{"compound": "hexagonal calcium gold copper phosphide (Ca2AuCuP2)", "space_group": "P-6m2, No. 187", "system": "-1% biaxial strain in the (10-10) plane", "method": "PBEsol", "lowest optical phonon at the zone centre (negative if imaginary) [cm⁻¹]": 64.92}
{"compound": "Pt2Co5NiGe4", "space_group": "Fmm2", "method": "r2SCAN", "remark": "doubtful", "lowest optical phonon at the zone centre (negative if imaginary) [cm⁻¹]": -381.3}
{"compound": "trigonal Be6S5O", "space_group": "P31m, No. 157", "method": "r2SCAN", "lowest optical phonon at the zone centre (negative if imaginary) [cm⁻¹]": 182.6, "mean electronic relative permittivity": 4.875, "long-wavelength refractive index (mean over directions)": 2.208, "birefringence (extraordinary less ordinary index)": 0.019}
{"compound": "cubic MgHfAuZn intermetallic", "space_group": "F-43m, No. 216", "method": "r2SCAN", "lowest optical phonon at the zone centre (negative if imaginary) [cm⁻¹]": 96.14}